Simulation summary

AlCLu (space group P2$_{1}$/m, monoclinic) / r²SCAN / Debye temperature from elastic constants 460.2 K